Simulation summary

compound; space group; system; method; result
PtNaB; #55; wavelength: 633, thickness: 10; PBEsol, from the optical spectrum; intraband plasma energy ħω_p 4.27 eV
Ni₂ZrYGe₄; #71; -; DFT-r2SCAN; net magnetization 0.00 μB per atom